First-principles data

We ran HSE06 hybrid DFT on a gallium vacancy defect adjacent to a nitrogen vacancy defect in GaN (gallium nitride) (charge +3, spin 3/2, about Cs symmetry, nucleus: Ga with 4 N at 1.93 to 1.95 Å, 1.94 Å from the atom with the most spin, mean of 2 alike) (remark: a state with opposed spins is lower; the ground state is unsure) and found that its quadrupole coupling eQVzz/h of ⁶⁹Ga is 12.8 MHz, its field-gradient asymmetry η is 0.23, its net spin on the atom (in its Voronoi cell) is -0.005 electrons, its net s spin on the atom (in its PAW sphere) is -0.006 electrons, its net p spin on the atom (in its PAW sphere) is -0.011 electrons and its net d spin on the atom (in its PAW sphere) is 0.009 electrons.